Calculated properties

ωB97M-V/SMD//B3LYP-D4 gives the first transition state in the aqueous cleavage of the Si-H bond of SiH3-H by OH⁻ (3 further explicit waters, etchant at 1 mol/L, associative path; at this point: Si-O forms) a Si-H Wiberg bond order (bond to the leaving group) of 0.95, an intrinsic atomic orbital charge on the central Si of 0.59 e, an intrinsic atomic orbital charge on the leaving H of -0.16 e and a Si-O Wiberg bond order (forming bond) of 0.13.